{"compound": "SrNi2F6", "space_group": "P-31m", "method": "r²SCAN+U", "G-modulus [GPa]": 29, "Young's modulus (Y) [GPa]": 77}
{"compound": "Cd₃Pt₂Rb", "space_group": "Cmcm", "method": "r2SCAN", "r2SCAN square-wire resistivity ρ (w = 8 nm, T = 300 K) [micro-ohm cm]": 68.1}
{"compound": "Ti₂Al₂SiO₉", "space_group": "C2/c", "method": "r2SCAN", "volume per atom [Å^3/atom]": 9.2}
{"compound": "Sc₃BC₃", "space_group": "Cmcm", "system": "spin-orbit: if heavy", "method": "linear response in r²SCAN", "electron-phonon mass enhancement parameter λ": 0.25}